Computed values

PtPd4Cu4 [I4/mmm], (100) surface, 8.0 Å film by optPBE-vdW -> work function φ 5.05 eV
CrPd14Ag [P4/mmm] by HSEsol -> density of electronic states g(E) within roughly 0.4 eV on either side of the Fermi level 0.616 states/eV per atom, spin polarization around the Fermi energy -54.98 %, highest spin moment of any atom 3.524 Bohr magnetons